{"compound": "HgMg3S4", "space_group": "No. 215", "method": "DFT-r2SCAN", "remark": "signs depend on the cell's orientation", "ions' part of the Pockels coefficient (r41) [pm/V]": -1.72}
{"compound": "PrLi3Sb2", "space_group": "No. 164", "system": "holes", "method": "DFT-HSE06", "Seebeck coefficient at 300 K (doping 1e+18 per cm³) [μV/K]": 46, "Seebeck coefficient at 300 K (doping 1e+19 per cm³) [μV/K]": 158, "Seebeck coefficient at 300 K (doping 1e+20 per cm³) [μV/K]": 50}
{"compound": "GaLi3SiO5", "space_group": "No. 33", "system": "for T = 600 K", "method": "DFT-r2SCAN", "lattice thermal conductivity within one 100 nm grain (a) [W/(m K)]": 3.9, "lattice thermal conductivity within one 100 nm grain (b) [W/(m K)]": 2.8, "lattice thermal conductivity within one 100 nm grain (c) [W/(m K)]": 5.2}
{"compound": "BiLaCaSrO6", "space_group": "No. 7", "system": "mobile electrons", "method": "r²SCAN+SOC", "highest power factor over relaxation time (with a coefficient of at least 100 microvolt per K, 300 K) [×10¹⁰ W/(m K² s)]": 6.6}
{"compound": "CaPO3F·2H2O", "space_group": "No. 2", "method": "r²SCAN+rVV10 and r²SCAN", "strongest Raman line [cm-1]": 3313, "strongest Raman line percent of area": 22, "strongest Raman line efficiency [×10⁻⁹ per cm per sr]": 45, "total Raman efficiency [×10⁻⁹ per cm per sr]": 200, "mean electronic permittivity": 2.36}
{"compound": "TiGa2O5", "space_group": "No. 4", "system": "mobile electrons", "method": "HSE06+SOC", "highest power factor over relaxation time (300 K) [×10¹⁰ W/(m K² s)]": 5.5, "highest power factor over relaxation time (600 K) [×10¹⁰ W/(m K² s)]": 9.5, "highest power factor over relaxation time (900 K) [×10¹⁰ W/(m K² s)]": 11}
{"compound": "Sb2Te3", "space_group": "P-3m1", "method": "HSE06+SOC", "undoped Seebeck coefficient (300 K) [μV/K]": -48, "undoped Seebeck coefficient (600 K) [μV/K]": -21, "undoped Seebeck coefficient (900 K) [μV/K]": -10}
{"compound": "V4CaO10", "space_group": "No. 25", "method": "r²SCAN+U and HSE06", "elastic constant (C11) [GPa]": 200, "elastic constant (C12) [GPa]": 96.4, "elastic constant (C13) [GPa]": 31.4, "elastic constant (C22) [GPa]": 172, "elastic constant (C23) [GPa]": 26.5, "elastic constant (C33) [GPa]": 42.9}
{"compound": "AlLa2N3", "space_group": "No. 15", "method": "DFT-r2SCAN", "remark": "without LO-TO splitting", "highest zone-center phonon frequency [cm⁻¹]": 874}
{"compound": "RuGaSr4O8", "space_group": "No. 65", "method": "DFT-r2SCAN", "highest phonon frequency [cm-1]": 788, "mean phonon frequency [cm-1]": 295, "Debye temperature of the mean phonon frequency [K]": 566, "widest phonon gap [cm-1]": 0, "zero point energy [meV/atom]": 54.9, "isochoric specific heat at 298 K [J/(g K)]": 0.443}
{"compound": "MAB phase AlMn2B2", "system": "for T = 300 K", "method": "DFT-r2SCAN", "cubic forces at classical thermal displacements percent of harmonic": 14, "four phonon percent of heat carrying phonons scattering": 4, "tunnelling percent of conductivity": 0.00}
{"compound": "MgV2O6", "space_group": "C2/c", "system": "at 600 K", "method": "DFT-r2SCAN", "lattice thermal conductivity (a) [W/(m K)]": 1.8, "lattice thermal conductivity (b) [W/(m K)]": 1.7, "lattice thermal conductivity (c) [W/(m K)]": 2.7}